Simulation summary

## LaW2SiGeC (space group P4mm)
PBEsol results
formation enthalpy: -0.42 eV per atom

## SrPb2Se3 (space group Immm, no. 71)
revTPSS results
formation enthalpy: -1.10 eV per atom

## Sc2MnRh3 (space group Cmmm, no. 65)
r2SCAN results
remark: doubtful: it includes the strain energy of another functional's geometry
formation enthalpy: -0.90 eV per atom

## PtRu2NiGe4 (space group Pm, no. 6)
SOGGA11 results
formation enthalpy: -0.42 eV per atom

## LiRhSi2O6 (space group R3)
SOGGA results
formation enthalpy: -2.07 eV per atom

## Rb2GeH5F (space group I4mm, no. 107)
HSE06 results
formation enthalpy: -0.54 eV per atom

## Ta2WVS8 (space group P3m1, no. 156)
rev-vdW-DF2 results
formation enthalpy: -1.08 eV per atom

## Y2W (space group I4/mmm)
AM05 results
remark: doubtful: it includes the strain energy of another functional's geometry
formation enthalpy: 0.53 eV per atom

## Sc2PtAl4Si2 (space group I4/mmm, no. 139)
TPSS results
remark: doubtful: it includes the strain energy of another functional's geometry
formation enthalpy: -0.64 eV per atom

## Ba2PtO2F2 (space group I4/mmm, no. 139)
PBEsol results
formation enthalpy: -2.49 eV per atom

## NiCu3 (space group Pmm2)
HSE06 results
remark: doubtful: it includes the strain energy of another functional's geometry
formation enthalpy: 0.08 eV per atom

## C4H10Se (space group P1, no. 1)
LDA results
remark: doubtful: it includes the strain energy of another functional's geometry
formation enthalpy: -0.24 eV per atom